Crystal  Symmetry  Case  experiment  Method  Remark  Result
HfMo₄N₆Zr  P3m1, trigonal  +1.6% biaxial strain in the (0001) plane  -  DFT (PBE)  -  volume 11.0 Å³/atom
C₄Hf₃Nb₃  P3m1, trigonal  on the lattice of Ti3Nb3C4  -  DFT (LDA)  -  mean distance to the nearest neighbour 2.127 Å; mean distance from the Hf site to its first shell of neighbours 2.176 Å
S₃SeSn₂  Imm2, orthorhombic  -  -  optB88-vdW  doubtful: it includes the strain energy of another functional's geometry  formation energy -0.48 eV/atom
AsNb₄P₃  C2, monoclinic  +1.5% biaxial strain in the (010) plane  -  PET-MAD-S 1.6 (machine-learned potential)  -  volume 16.6 Å³/atom
HfW  P4/mmm, tetragonal  -  -  DFT (PBEsol)  -  formation energy 0.34 eV/atom
monoclinic HfO2  P21/c  -  band gap = 6.0 eV (monoclinic, approximate)  hybrid DFT (HSE06)  -  theoretical band gap 5.69 eV
CsCl-type RuSi  Pm-3m  -  -  PET-OMat-S (machine-learned potential)  -  shear modulus (Hill average) 117.8 GPa; Young's modulus (Hill average) 305.2 GPa; elastic constant C11 493.7 GPa; elastic constant C12 126.0 GPa; elastic constant C44 86.76 GPa; Poisson's ratio (Hill average) 0.295
Mg3PAs  Cmme  +1.2% uniaxial strain along [001]  -  hybrid DFT (HSE06)  -  theoretical smallest direct gap 1.249 eV